Formula & Space group & Theory & Remark & Result \\
\hline
C10H22O4 & P2_1/c & r²SCAN+rVV10 & - & mean Bader atomic volume of carbon 7.7 Å^3; mean Bader atomic volume of hydrogen 5.7 Å^3; mean Bader atomic volume of oxygen 15.5 Å^3 \\
Sc3PdAl12 & P4/mmm & r²SCAN & - & shear modulus μ 72.4 GPa; E 175 GPa; Poisson's ratio (μ) 0.21; D_calc 3.54 g/cm3; hydrostatic bulk modulus 99.4 GPa; universal anisotropy factor A_U 0.01 \\
LiSc3I8 & R-3m & r²SCAN+rVV10 & metallic, and in good metals electrons carry most of the heat & bulk-to-shear modulus ratio 1.73; v_l 2.60 km/s; v_t 1.48 km/s; Debye-averaged speed of sound 1.65 km/s; characteristic Debye temperature Θ 151 K; minimal lattice thermal conductivity (k_min) 0.29 W/m·K \\
RbTlMgCl6 & P312 & r²SCAN+rVV10 & - & formation enthalpy -1.69 eV per atom \\
As2O5 & P4_12_12 & r²SCAN + spin-orbit coupling & - & energy separation of the spin-split valence bands 0.00 meV; energy separation of the spin-split conduction bands 0.00 meV \\
AuIn2Se & Cmc2_1 & r²SCAN+rVV10 & - & average QTAIM charge of Au -0.75 e; average QTAIM charge of In 0.81 e; average QTAIM charge of Se -0.88 e \\
YPd15In4 & P4/mmm & r²SCAN & - & mean Bader atomic volume of yttrium 13.0 Å^3; mean Bader atomic volume of palladium 16.9 Å^3; mean Bader atomic volume of indium 14.7 Å^3 \\
Ca2AtBr3 & R-3m & r²SCAN + spin-orbit coupling & - & energy separation of the spin-split valence bands 0.00 meV; valence-band spin-splitting strength α_v 0.00 eV Å; energy separation of the spin-split conduction bands 0.00 meV; CB spin-splitting coefficient α 0.00 eV Å \\
Li3ReH6 & Cmc2_1 & r²SCAN & - & c-axis hole effective mass 3.3 m0; hole mass along the b-axis 4.6 m0; a-axis hole mass m_h,a 37 m0 \\
calcite-type CrBO3 & - & r²SCAN+U shifted to the HSE06 gap & - & refractive index extrapolated to infinite wavelength 1.97; ion-clamped dielectric constant 3.90; optical constant n at 589 nm 2.01; long-wavelength birefringence 0.076; 589 nm birefringence 0.080; Abbe no. 35 \\
ZrGeSeS3 & Cmc21 & r²SCAN+rVV10 & - & valence-band density-of-states effective mass 0.79 m0; effective density of states at the valence band edge at 300 K 1.7e+19 per cm³; E(VB) − E(VB−1) 0.71 eV \\
SrGa2Te2Se2 & Cccm & r²SCAN+rVV10 & - & elastic stiffness C11 85.4 GPa; elastic stiffness C12 17.8 GPa; elastic stiffness C13 17.7 GPa; elastic stiffness C22 55.1 GPa; elastic stiffness C23 13.8 GPa; elastic stiffness C33 54.0 GPa \\
CuMo2SbO8 & C2/c & r²SCAN & - & elastic stiffness C46 0.1 GPa \\
Rb3Sr2PaTe6 & C2/m & r²SCAN+rVV10 & - & atomic volume 39.9 A^3/atom \\
Sr2Ca3Zn4 & P21/c & r²SCAN & - & elastic stiffness C44 12.9 GPa; elastic stiffness C55 9.6 GPa; elastic stiffness C66 17.0 GPa; elastic stiffness C15 -5.1 GPa; elastic stiffness C25 -0.1 GPa; elastic stiffness C35 -2.4 GPa \\
C15H9F5N2O2 & P-1 & HSE06 & - & computed band gap 4.09 eV \\
La5Sb2AsN & P4/mmm & r²SCAN+rVV10 & - & N-2p N(E_F) per eV per N atom 0.049 \\
Tl3Sn2TaS6 & C2/m & r²SCAN+rVV10 shifted to the HSE06 gap & - & principal refractive index at 589 nm (4° from a) 2.56; b-axis refractive index at 589 nm 2.77; refractive index (589 nm, nearly ⊥ ab plane) 4.10 \\
MgNi2In2 & Pmmn & r²SCAN & - & Mg-site V_zz -1.34 ×10²¹ V/m²; EFG asymmetry (Mg) 0.89; Mg quadrupolar coupling constant C_Q (absolute value) 6.44 MHz; maximum magnesium nuclear quadrupole resonance (NQR) frequency 1.74 MHz \\
Y3NbO7 & P-1 & r²SCAN & - & electron effective mass 2.10 m0 \\
TlErCdCl6 & P-31c & r²SCAN+rVV10 & - & atomic volume 30.0 A^3/atom \\
CuZnF4 & C2/c & r²SCAN+U & - & mean Bader atomic volume of copper 9.7 Å^3; mean Bader atomic volume of zinc 8.8 Å^3; mean Bader atomic volume of fluorine 12.4 Å^3 \\
U2Co3Si & P6_3/mmc & r²SCAN & - & mean Bader atomic volume of uranium 17.8 Å^3; mean Bader atomic volume of cobalt 12.0 Å^3; mean Bader atomic volume of silicon 12.7 Å^3 \\
BaAlNbO5 & C2/c & r²SCAN & elastically unstable & elastic stiffness C46 21.6 GPa \\